First-principles data

## HfPd2Au2 (C2/m)
r2SCAN results
elastic stiffness constant C44: 86.9 GPa
elastic stiffness constant C55: 48.3 GPa
elastic stiffness constant C66: 83.7 GPa
elastic stiffness constant C15: 11.0 GPa
elastic stiffness constant C25: 1.8 GPa
elastic stiffness constant C35: -10.3 GPa

## Co4Al11 (P-1)
r2SCAN results
elastic stiffness constant C11: 269 GPa
elastic stiffness constant C12: 75.0 GPa
elastic stiffness constant C13: 92.2 GPa
elastic stiffness constant C22: 234 GPa
elastic stiffness constant C23: 91.7 GPa
elastic stiffness constant C33: 222 GPa

## Ba2MgMo4O10(SeO3)4 (P1)
r2SCAN+U results
elastic stiffness constant C45: 0.3 GPa
elastic stiffness constant C46: 0.3 GPa
elastic stiffness constant C56: 0.9 GPa

## C10H16Cl4Se (C2/c)
r2SCAN+rVV10 results
elastic stiffness constant C44: 7.2 GPa
elastic stiffness constant C55: 7.7 GPa
elastic stiffness constant C66: 6.3 GPa
elastic stiffness constant C15: -3.1 GPa
elastic stiffness constant C25: -0.6 GPa
elastic stiffness constant C35: 1.2 GPa

## RuPSe (P21/c)
r2SCAN results
elastic stiffness constant C11: 323 GPa
elastic stiffness constant C12: 76.5 GPa
elastic stiffness constant C13: 73.2 GPa
elastic stiffness constant C22: 392 GPa
elastic stiffness constant C23: 66.8 GPa
elastic stiffness constant C33: 339 GPa

## LaPd2Al8 (C2/m)
r2SCAN results
elastic stiffness constant C46: -20.7 GPa

## AgCuFeF6 (C2/c)
r2SCAN+U results
elastic stiffness constant C46: -4.3 GPa

## Na4Ge2Se5 (P-1)
r2SCAN+rVV10 results
elastic stiffness constant C44: 19.0 GPa
elastic stiffness constant C55: 16.5 GPa
elastic stiffness constant C66: 18.5 GPa
elastic stiffness constant C14: -0.9 GPa
elastic stiffness constant C15: 0.7 GPa
elastic stiffness constant C16: -5.1 GPa

## MgNiCuSn (F-43m)
r2SCAN results
elastic stiffness constant C11: 137 GPa
elastic stiffness constant C12: 99.0 GPa
elastic stiffness constant C44: 77.8 GPa

## C6H12N2O2S (P-1)
r2SCAN+rVV10 results
elastic stiffness constant C44: 8.3 GPa
elastic stiffness constant C55: 13.2 GPa
elastic stiffness constant C66: 8.2 GPa
elastic stiffness constant C14: -1.1 GPa
elastic stiffness constant C15: -0.3 GPa
elastic stiffness constant C16: 1.9 GPa

## monoclinic barium carbonate (P21/m)
r2SCAN results
elastic stiffness constant C11: 92.0 GPa
elastic stiffness constant C12: 55.0 GPa
elastic stiffness constant C13: 39.7 GPa
elastic stiffness constant C22: 119 GPa
elastic stiffness constant C23: 28.6 GPa
elastic stiffness constant C33: 80.3 GPa

## Ni2Zn2Ge (P-3m1)
r2SCAN results
elastic stiffness constant C11: 231 GPa
elastic stiffness constant C12: 117 GPa
elastic stiffness constant C13: 79.4 GPa
elastic stiffness constant C33: 237 GPa
elastic stiffness constant C44: 58.7 GPa
elastic stiffness constant C14: -10.3 GPa

## BaB4O6F2 (P21/c)
r2SCAN results
elastic stiffness constant C11: 185 GPa
elastic stiffness constant C12: 17.7 GPa
elastic stiffness constant C13: 25.9 GPa
elastic stiffness constant C22: 45.6 GPa
elastic stiffness constant C23: 18.1 GPa
elastic stiffness constant C33: 191 GPa

## SrRuF6 (C2)
r2SCAN results
elastic stiffness constant C44: 23.1 GPa
elastic stiffness constant C55: 23.5 GPa
elastic stiffness constant C66: 17.1 GPa
elastic stiffness constant C15: -11.6 GPa
elastic stiffness constant C25: 2.5 GPa
elastic stiffness constant C35: 12.0 GPa

## NbMnNiPt (Pmmm)
r2SCAN results
elastic stiffness constant C44: 130 GPa
elastic stiffness constant C55: 141 GPa
elastic stiffness constant C66: 140 GPa

## Sc4Pd5Pt (C2/m)
r2SCAN results
elastic stiffness constant C44: 2.8 GPa
elastic stiffness constant C55: 48.9 GPa
elastic stiffness constant C66: 37.6 GPa
elastic stiffness constant C15: 22.0 GPa
elastic stiffness constant C25: -16.6 GPa
elastic stiffness constant C35: -20.3 GPa

## SrCdAs2O7 (P-1)
r2SCAN results
elastic stiffness constant C24: 3.5 GPa
elastic stiffness constant C25: -1.5 GPa
elastic stiffness constant C26: -9.4 GPa
elastic stiffness constant C34: 8.2 GPa
elastic stiffness constant C35: -5.0 GPa
elastic stiffness constant C36: -0.5 GPa

## Hf2FeAg (P4/mmm)
r2SCAN results
elastic stiffness constant C11: 194 GPa
elastic stiffness constant C12: 73.6 GPa
elastic stiffness constant C13: 111 GPa
elastic stiffness constant C33: 167 GPa
elastic stiffness constant C44: 51.0 GPa
elastic stiffness constant C66: 31.5 GPa

## Zr8Rh3Ag (P4/mmm)
r2SCAN results
elastic stiffness constant C11: 199 GPa
elastic stiffness constant C12: 104 GPa
elastic stiffness constant C13: 101 GPa
elastic stiffness constant C33: 169 GPa
elastic stiffness constant C44: 62.1 GPa
elastic stiffness constant C66: 48.6 GPa

## InCrF6 (C2/m)
r2SCAN+U+rVV10 results
elastic stiffness constant C11: 196 GPa
elastic stiffness constant C12: 5.9 GPa
elastic stiffness constant C13: 116 GPa
elastic stiffness constant C22: 51.7 GPa
elastic stiffness constant C23: 9.9 GPa
elastic stiffness constant C33: 169 GPa

## La4GaTeSe2 (P2/m)
r2SCAN+rVV10 results
elastic stiffness constant C11: 102 GPa
elastic stiffness constant C12: 38.4 GPa
elastic stiffness constant C13: 45.7 GPa
elastic stiffness constant C22: 92.3 GPa
elastic stiffness constant C23: 55.9 GPa
elastic stiffness constant C33: 90.3 GPa

## KNaPrTaO5 (P4/nmm)
r2SCAN results
elastic stiffness constant C11: 186 GPa
elastic stiffness constant C12: 39.1 GPa
elastic stiffness constant C13: 46.6 GPa
elastic stiffness constant C33: 116 GPa
elastic stiffness constant C44: 32.0 GPa
elastic stiffness constant C66: 29.7 GPa

## Ba3Ag2Sb4 (C2/m)
r2SCAN+rVV10 results
elastic stiffness constant C46: 2.9 GPa

## MnPO4 (manganese(III) phosphate) (P-1)
r2SCAN+U results
elastic stiffness constant C11: 79.1 GPa
elastic stiffness constant C12: 32.1 GPa
elastic stiffness constant C13: 32.3 GPa
elastic stiffness constant C22: 137 GPa
elastic stiffness constant C23: 42.7 GPa
elastic stiffness constant C33: 248 GPa